DFT results

A15 Cr3Pt (Pm-3n), started as Pm-3n
functional: revTPSS
density of electronic states g(E) within roughly 0.2 eV on either side of the Fermi level: 1.460 states/eV per atom
total-energy difference E − E_P63/mmc: -9.23 meV/atom

Cd2Au3Pd2Si3 (P2/m, monoclinic), lattice fixed to that of Pd2Au3In2Si3
functional: PBEsol
remark: doubtful
density of electronic states g(E) within roughly 0.2 eV on either side of the Fermi level: 0.365 states/eV per atom